Computed values

| Crystal | Theory | Remark | Rate per path of hopping along the step's foot (25 °C) [s⁻¹] | Rate per path of hopping along the step's foot (100 °C) [s⁻¹] | Rate per path of hopping along the step's foot (250 °C) [s⁻¹] | Rate per path of hopping along the step's foot (400 °C) [s⁻¹] |
|---|---|---|---|---|---|---|
| isolated In adatom at the B-type step (triangular microfacet) on Al(111) | transition-state theory on r²SCAN+rVV10 | this method missed its lab check on barriers | 1.6e+07 | 1.6e+08 | 2.2e+09 | 9.6e+09 |